DFT results

crystal & space group & case & method & remark & result \\
\hline
a free-standing (001) film of 4 cation layers cut from non-polar orthorhombic (Pbcn) ZrO2 & - & indexed on a 5.0 × 5.6 × 5.2 Å cell, bare & HSE06 on r2SCAN+rVV10 geometries & not checked against measurements & energy of the crystal that it was cut from relative to the bulk monoclinic (P21/c) phase 112.1 meV per cation \\
AlSb & - & point defect H$_{Sb}$ & G0W0 from r2SCAN + r2SCAN+rVV10 relaxation energies & spin-orbit coupling matters here, and is left out; a charge may not be stable; not converged with the cell's size; not checked against measurements & transition level above valence band (0/-1) 1.09 eV; transition level above valence band (-1/-2) 1.05 eV \\
hexagonal Hf$_5$NiSn$_3$ & P6$_3$/mcm, No. 193 & crystal structure from r2SCAN & r2SCAN + spin-orbit coupling + Boltzmann transport with a constant mean free path & the same calculation in r2SCAN missed its lab check; so anisotropic that a polycrystal's value can lie far from the mean & apparent carrier density from the size of the mean Hall coefficient at 295 K 2.70 ×10²² cm⁻³; Hall mobility at 295 K per nm of mean free path 1.25 cm²/(V s) \\
gas-phase dissociative electron attachment e⁻ + Si(nBu)Cl3 → SiCl3⁻ + nBu & - & - & B2GP-PLYP-D3(BJ)//ωB97X-D3(BJ) & not checked against measurements & thermochemical threshold energy at 0 K 1.02 eV \\